According to HSE06, Os on Ga's site in zinc-blende GaP (space group F-43m) (charge 0, spin 1/2, about C3v symmetry, nucleus: Ga with 4 P at 2.36 to 2.37 Å, 3.93 Å from the atom with the most spin, mean of 3 alike) (remark: the isotropic part lacks core polarization) has an isotropic hf interaction constant a of ⁶⁹Ga of 197 MHz and an axial hyperfine coupling constant b of ⁶⁹Ga (with A∥ = a + 2b) of 9.35 MHz.

At the r²SCAN ΔSCF on r²SCAN+rVV10 geometries level, a C atom (bonded to H, O and 2 C; C-O 1.42 Å, C-C 1.52 Å) of intact adsorbed Ti(OiPr)4 on clean (111) surface of copper (θ = 0.67 nm⁻²) (remark: its lab check passed, but had no case like this; the hole is probably overscreened in this small cell; a charge-transfer final state, so the main line may lie higher) shows a binding energy of the C 1s photoemission line (zero at the Fermi level, calibrated using one measured line) of 287.95 eV.

At the r²SCAN+rVV10 level, the ligand transfer F* + Sn(CH3)4 → CH3* + SnF(CH3)3, which hands CH3 to a top Li atom (originally bonded to 5 F) on (100) surface of LiF (1.18 nm² slab cell) shows a ZPVE correction to the activation barrier from the adsorbed state of -0.01 eV, a zero-point vibrational energy correction to the TS energy, with separated reactants as the zero of energy of -0.02 eV, a ZPE correction to the adsorption energy before reaction of 0 eV and a reaction ZPE change, ΔZPE_rxn (separated products minus separated reactants) of -0.06 eV.

According to r²SCAN on r²SCAN+rVV10 geometries, a Cl atom (bonded to B) of intact adsorbed BCl3 on bare amorphous Al2O3 (coverage 0.90 per nm²) (remark: one small patch, and a learned potential made the glass; at best metastable, as a reacted form is lower; a bond of the surface opens) has a Bader charge on Cl in the ground state of -0.71 e, a QTAIM charge of Cl in the presence of the core hole, including the hole's charge of 0.05 e and a ΔN_Bader of the adsorbate (core-hole state minus ground state, overestimates charge transfer) of 0.12.

According to r²SCAN molecular dynamics, one impact of a neutral 50 eV Kr atom on clean monoclinic HfO2(-111) surface (normal incidence, aimed 0.1 Å from the highest Hf atom, on a line passing 1.69 Å from O at the top and 0.10 Å from Hf 0.9 Å below the top, slab at 0 K, depth measured below the host's highest atom, negative above it) (remark: one trajectory, not a mean) has a rise in potential energy 1.2 fs into the simulation of -0.03 eV, a rise in potential energy 7.3 fs into the simulation of -0.05 eV, a rise in potential energy 13.3 fs into the simulation of 0.06 eV, a rise in potential energy 19.4 fs into the simulation of 1.10 eV, a rise in potential energy 25.7 fs into the simulation of 8.81 eV and a rise in potential energy 33.2 fs into the simulation of 35.70 eV.

At the r²SCAN+rVV10 level, the band of the antisymmetric Al-N stretch of N bonded to three Al and Hf (3 modes per cell) at the reacting site after the step N-H* + N-Hf(NH2)3* → (N)2Hf(NH2)2* + NH3 (earlier: HfCl4 binds at N-H and loses Cl as HCl, then NH3 replaces the grafted group's Cl with NH2, releasing HCl (three times)) on (10-10) surface of AlN with one NH2 group bonded to each outermost aluminum and one hydrogen atom to each outermost nitrogen (0.9 nm² per periodic cell) (remark: the product may have lower forms) shows a lowest harmonic normal-mode frequency within the band of 761 cm-1, a highest harmonic normal-mode frequency within the band of 787 cm-1, a harmonic wavenumber ν̃ probed by a surface-normal electric field of 787 cm-1 and a harmonic wavenumber for an electric field parallel to the surface of 771 cm-1.

According to optB88-vdW//rev-vdW-DF2, the reaction Me-amd* → CH3NC(CH3)NCH2* + H* on Al/Cu-terminated η2-CuAl(001) (axes b < c < a) (Me-amd: N,N'-dimethylacetamidinate) (remark: not checked against measurements) has an energy of reaction with all species adsorbed separately of 0.09 eV.

At the r²SCAN level, Pt migration by the interstitial mechanism in cubic Y2O3 (space group Ia-3) (path: the lowest for long-range travel, charge 0) (remark: not checked against measurements) shows a lowest principal component of the activation elastic dipole tensor, transition state minus the orientation average of the ground state (positive if the crystal expands) of -17.9 eV, a middle eigenvalue of ΔP = P_saddle − ⟨P_ground state⟩, with ⟨ ⟩ the average over orientations (positive for lattice expansion) of -7.3 eV and a maximum eigenvalue of the elastic dipole difference P_saddle − ⟨Pgs⟩, with ⟨ ⟩ the average over orientations (positive = expansive) of 2.5 eV.

According to HISS, an N dangling bond (backed by three Ga) with Se in place of the N near the interface of Si3N4 on the polar faces of GaN (1.0 Å into the GaN from interface 2, the N face, (000-1), of GaN against Si3N4) (remark: one site in one model; not checked against measurements) has a passivation reaction energy (negative if exothermic) exchanging atoms with trigonal Se and N2 molecules (Fermi level at mid-gap of GaN) of -0.57 eV.

At the r²SCAN+rVV10 on rescaled rev-vdW-DF2 geometries level, boron ingress at the (100) face of rhodium (1.7 B nm⁻², initial state: lowest-energy site ≤ 2.15 Å deep, final state: lowest-energy site 2.15–4.3 Å deep) (remark: not checked against measurements) shows an Ea (overall, without ZPE) of 1.91 eV.

According to PBEsol with a finer k-mesh on r²SCAN+rVV10 geometries, tetragonal (P4mm) PbZr0.5Ti0.5O3(001) sandwiched between short-circuited Ag(001) electrodes (16 cation planes thick, ending in (Zr,Ti)O2 below and PbO above, ordered alloy, fcc Ag strained to fit the film, single domain) (remark: not checked against measurements; an interface reacted) has a net energy change on reversing the polarization from down to up of -1.02 J/m^2.

At the HSE06 level, the Ti_i defect in cubic gallium arsenide (charge +1, spin 3/2, about Td symmetry, nucleus: As with 4 Ga at 2.46 to 2.53 Å and 1 Ti at 2.85 Å, 2.85 Å from the atom with the most spin, mean of 6 alike) (remark: the isotropic part lacks core polarization; in a test radical the isotropic part was over 25% off the all-electron value) shows a ⁷⁵As isotropic hyperfine coupling constant a_iso of -3.30 MHz and a b(⁷⁵As) (anisotropic hf term, A∥ = a + 2b) of 8.59 MHz.

At the harmonic transition-state theory on optB88-vdW//rev-vdW-DF2 level, the reaction Mo(PF3)5* → Mo(PF3)4* + PF3* on Si-terminated Mo5Si3(110) (remark: the same calculation in rev-vdW-DF2 missed its lab check on barriers) shows a log10(kf/s⁻¹) at 200 °C of 7.7, a log10(kf/s⁻¹) at 300 °C of 8.7, a log10(kf/s⁻¹) at 400 °C of 9.3 and a log10 of the reverse rate constant in s⁻¹ at 300 °C, per site at unit coverages of -2.8.

According to HSE06 on r²SCAN+rVV10 geometries, rock salt ZnS with Mg on 41.7% of the cation sites (stress-free, one quasi-random Zn28Mg20S48 cell) (remark: this method missed its lab check) has a calculated energy gap (counting any defect levels) of 1.69 eV.

According to r²SCAN+rVV10//rev-vdW-DF2, AlH3(N(CH3)3) adsorbed on Al-terminated θ-CuAl2(001) precovered with 2.2 hfac per nm² (1.83 nm² cell, hfac: hexafluoroacetylacetonate) (remark: the same calculation in rev-vdW-DF2 missed its lab check on clean surfaces; the surface itself rearranges; the layer rearranges into a lower form than its reference; the layer has a lower arrangement that the search missed; the search may have missed a lower arrangement of the layer; the clean surface's cell may differ in width) has a change in adsorption energy relative to the clean surface (positive = weaker binding) of -0.47 eV.

According to LAK ΔSCF on r²SCAN geometries, an O atom (of a hydroxyl; neighbours In at 2.17 Å (which has 6 O), In at 2.20 Å (6 O); H at 0.972 Å; 0.97 Å from the defect) at interstitial H (charge -1; as a hydroxyl; nearest metals In at 2.4 Å, In at 2.6 Å, In at 2.8 Å, In at 2.8 Å and In at 3.5 Å) in amorphous InGaO_x (In/Ga = 3/1) (remark: a learned potential made the glass; it may ionize in a larger cell; metals trap two of the electrons, and in HSE06 such forms are almost never as stable as charge +1; includes a lasting rearrangement of the glass; without the cell's charged background, about 0.2 eV higher per unit of positive charge) has a ΔBE(O 1s) relative to the O mean in the defect-free film of 1.52 eV.